Calculated properties

Within HSE, a neutral Ga-on-P antisite (site 4 of 4) in Ga7AlP4As4 [R3m] (48-atom cell, from the pure elements) (remark: doubtful: it includes the strain energy of another functional's geometry) is found to have an energy of formation of 3.0 eV. Within r²SCAN, Sc$_2$Pd$_5$Au$_5$ [C2/m] is found to have an a-axis lattice constant of 12.25 Å, a cell parameter along the b axis of 3.964 Å and a unit-cell edge length c of 9.120 Å. HgHfTiAg [Cmm2] was studied in HSE, where its atomic volume equals 19 A^3/atom. The (11-20) surface of BiGaO3 [R-3] (5.2 Å film) was studied in HISS, where its electron affinity χ equals 2.7 eV. Within PET-OMat-S (machine-learned potential), the $\mathrm{Zn_{Pd}}$ defect in Y$_2$PdGa [P2$_1$/m] (sublattice concentration 1/8) is found to have a substitution energy of 1.1 eV. Within rVV10, a 2D form of AlB$_2$N$_3$ [P6$_3$/mcm] (3-layer) is found to have an electron affinity χ of 2.2 eV. Within PET-OMat-S+D3(BJ) (machine-learned potential), the $\mathrm{V_{As}}$[0] defect (site 2 of 4) in InGa$_6$As$_7$ [I$\bar{4}$m2] (28-atom simulation cell, with respect to the elemental phases) is found to have an energy of formation of 2.7 eV. Within r²SCAN, the (311) surface of MgPt3 [Pm-3m] (10.6 Å film) is found to have a mean NN distance of 2.706 Å, a separation of the film's two opposite outermost atomic planes of 9.419 Å and a minimum distance between any two atoms of 2.670 Å. Within GGA-PBEsol, the (100) facet of Y$_4$Al$_2$O [I4/mmm] (thickness t = 4.5 Å) is found to have an average DOS within approximately ±0.2 eV of the Fermi level of 0.876 states/eV per atom. The (110) facet of HfTiCu [I4mm] (thickness t = 6.4 Å) was studied in HSE, where its average DOS within approximately ±0.2 eV of the Fermi level equals 0.981 states/eV per atom. Within MACE-MPA-0 (machine-learned potential), the (100) facet of YCuSb$_2$ [P4/nmm] (thickness t = 6.4 Å) is found to have an E$_{surf}$ of 0.8 J/m². A neutral Sc vacancy in ZrSc3N4 [Pm-3m] (32-atom cell) was studied in r²SCAN, where its avg. 1NN radial relaxation around the defect (+ outward, − inward) equals 0.113 Å and its largest displacement of a host atom equals 0.135 Å. Within MACE-MPA-0+D3(BJ) (machine-learned potential), the (11$\bar{2}$0) facet of Cd$_3$ZnS$_2$Te$_2$ [P3m1] (thickness t = 4.3 Å) is found to have an E$_{surf}$ of 0.3 J/m². Within PET-OMAD-S (machine-learned potential), Zn substituting for Al (site 3 of 3) in InAl3PAs3 [Pmm2] (1 in 12) is found to have a substitution energy of 0.9 eV. The (010) facet of MgPt$_2$Si$_2$ [C2/m] (thickness t = 6.8 Å) was studied in r²SCAN, where its E$_{surf}$ equals 2.0 J/m². Within GGA-PBEsol, the $\mathrm{Mn_{Fe}}$ defect in Fe$_2$CoPt$_3$Ni$_2$ [Pmmm] (sublattice concentration 1/8) is found to have an average DOS within approximately ±0.4 eV of the Fermi level of 0.806 states/eV per atom, a spin polarization around the Fermi energy of -26.96 %, a total spin magnetic moment of the cell of 41.22 μB and a largest on-site spin moment of 3.421 μB.